Within r2SCAN+rVV10, mode I cleavage on (10$\bar{1}$0) in HfS$_2$ (space group P$\bar{3}$m1, #164) (1T polytype, cleaved between atomic planes 1.05 Å apart, S-terminated on both sides) is found to have a rigid decohesion energy at an opening of 1.05 Å of 1.360 J/m2, a rigid decohesion energy at an opening of 1.4 Å of 1.690 J/m2, a rigid decohesion energy at an opening of 1.9 Å of 1.965 J/m2, a rigid decohesion energy at an opening of 2.6 Å of 2.149 J/m2, a rigid decohesion energy at an opening of 3.6 Å of 2.257 J/m2 and an unrelaxed cleavage energy at full separation of 2.345 J/m2.
Within r2SCAN molecular dynamics, the recoil ejection of O from the surface of uncovered alpha-Al$_2$O$_3$(1$\bar{1}$02) surface (PKA: O with 4 O–Al bonds to the surface, depth from topmost atom: 0.92 Å, E$_{PKA}$ = 13.66 eV, direction: outward normal, cell: 1.22 nm², temperature: 0 K, one trajectory) is found to have an atomic-sphere-projected spin magnetic moment of the oxygen at 42.47 fs into the trajectory of 1.11 Bohr magnetons, an atomic-sphere-projected spin magnetic moment of the oxygen at 54.51 fs into the trajectory of 1.22 Bohr magnetons, an atomic-sphere-projected spin magnetic moment of the oxygen at 67 fs into the trajectory of 1.28 Bohr magnetons, an atomic-sphere-projected spin magnetic moment of the oxygen at 84.7 fs into the trajectory of 1.35 Bohr magnetons and an atomic-sphere-projected spin magnetic moment of the oxygen at 105.7 fs into the trajectory of 1.41 Bohr magnetons.
Within PBE0-D3(BJ)/SMD//B3LYP-D4 with 12 explicit outer waters, the dissociation of aqueous [Hf(C$_2$H$_3$O$_2$)$_2$(OH)$_2$(H$_2$O)$_2$] into H⁺ and [Hf(C$_2$H$_3$O$_2$)$_2$(OH)$_3$(H$_2$O)]⁻ (ligand, in any protonation state: acetate) (remark: the same calculation in ωB97M-V/SMD missed its lab check; the method's mean absolute error on like measurements is 2.2 log units) is found to have a dissociation constant (pKa, 25 °C) of 4.5.
Within rev-vdW-DF2, an ordered monolayer of the thiol C11H24S (R-SH → RS* + ½ H2, R = undecyl) on bare Ta(110) (4.35 molecules per nm², 1 per cell) (remark: not checked against measurements) is found to have a per-molecule reaction energy ΔE$_r$ (from the uncoated surface and gaseous reactant, ΔE$_r$ < 0 favorable) of -3.61 eV, an area-normalized reaction energy with respect to the uncoated substrate and the vapor (negative values favorable) of -15.7 eV/nm² and a surface work function prior to functionalisation of 4.98 eV.